Q: What does r²SCAN+rVV10 give for the reaction H* + H* → H2(g) (recombinative desorption) at neighbouring atoms of two dimers in one row (Si-H and Si-H) on otherwise clean 2×1-reconstructed Si(001) with the first atom's dimer partner replaced by one P atom (cell cross-section 2.36 nm² parallel to the surface) (remark: not checked against measurements; a bare dimer is flat rather than buckled in some state)?
A: The energy change of reaction, final state = separated products is 2.12 eV, the reaction energy, final state = products on the surface before desorption is 2.14 eV and the desorption energy of the gaseous product is -0.02 eV.

Q: What does r²SCAN+rVV10//rev-vdW-DF2 give for the reaction CCHCHC(CH)CHC* → CCHCHCCHC* + CH* on Ru(0001) (remark: not checked against measurements)?
A: The reaction energy with each species adsorbed separately is -0.51 eV.